{"formula": "one excess Ni atom in hydrogenated a-SiCN at 39 at.% H", "case": "charge 0, mean over cells", "xc": "r2SCAN+rVV10 on r2SCAN geometries", "remark": "not checked against measurements; the glass is a bond-switching model; a saddle is unconfirmed", "barrier to migrate 10 Å from its lowest site [eV]": 1.72}
{"formula": "interstitial Zn atom in low-density a-SiO₂", "case": "charge 0, mean over cells", "xc": "HSE06 on r2SCAN geometries", "remark": "not checked against measurements; the glass is a bond-switching model", "barrier to migrate 10 Å from its lowest site [eV]": 0.39}
{"formula": "one excess Co atom in hydrogenated a-SiCN at 39 at.% H", "case": "charge 0, mean over cells", "xc": "DD-PBE0 on r2SCAN geometries", "remark": "not checked against measurements; the glass is a bond-switching model", "barrier to migrate 10 Å from its lowest site [eV]": 2.04}
{"formula": "single interstitial Cu atom in a-Si₂N₂O", "case": "charge 0, mean over cells", "xc": "r2SCAN+rVV10 on r2SCAN geometries", "remark": "not checked against measurements; a learned potential made the glass; charge or spin leaves the guest in some cells; an electronic state is unsure; the guest binds to a flaw of the glass in some cells", "barrier to migrate 10 Å from its lowest site [eV]": 1.86}
{"formula": "interstitial Ru in porous organosilicate glass (SiCOH) (methyl:Si ratio 2:3)", "case": "charge +1, mean over cells", "xc": "PBEsol on r2SCAN geometries", "remark": "not checked against measurements; the glass is a bond-switching model; a saddle is unconfirmed", "barrier to migrate 10 Å from its lowest site [eV]": 0.97}
{"formula": "single interstitial Ru atom in a-HfSiO₄", "case": "charge 0, mean over cells", "xc": "HSE06 on r2SCAN geometries", "remark": "not checked against measurements; a learned potential made the glass; an electronic state is unsure", "barrier to migrate 10 Å from its lowest site [eV]": 1.62}
{"formula": "one La atom incorporated in the a-SiC:H network with 42% H", "case": "charge +1, mean over cells", "xc": "HSE06 on r2SCAN geometries", "remark": "not checked against measurements; the glass is a bond-switching model; a lower path may be missing", "barrier to migrate 10 Å from its lowest site [eV]": 2.89}
{"formula": "single interstitial Cu atom in a-ZrSiO₄", "case": "charge +1, mean over cells", "xc": "r2SCAN+rVV10 on r2SCAN geometries", "remark": "not checked against measurements; a learned potential made the glass", "barrier to migrate 10 Å from its lowest site [eV]": 1.33}
{"formula": "one Bi interstitial in organosilicate glass (SiCOH) with one CH3 per Si", "case": "charge 0, mean over cells", "xc": "r2SCAN", "remark": "not checked against measurements; the glass is a bond-switching model", "barrier to migrate 10 Å from its lowest site [eV]": 1.49}
{"formula": "interstitial Rb in OSG (SiCOH) (a quarter of bridging linkages CH₂)", "case": "charge +1, mean over cells", "xc": "r2SCAN", "remark": "not checked against measurements; the glass is a bond-switching model", "barrier to migrate 10 Å from its lowest site [eV]": 1.32}
{"formula": "single interstitial Cu atom in a-Hf₂Si₂O₅N₂", "case": "charge +1, mean over cells", "xc": "DD-PBE0 on r2SCAN geometries", "remark": "not checked against measurements; a learned potential made the glass", "barrier to migrate 10 Å from its lowest site [eV]": 1.49}
{"formula": "single interstitial Mo atom in a-HfSiO₄", "case": "charge 0, mean over cells", "xc": "PBEsol on r2SCAN geometries", "remark": "not checked against measurements; a learned potential made the glass; charge or spin leaves the guest in some cells; an electronic state is unsure", "barrier to migrate 10 Å from its lowest site [eV]": 2.01}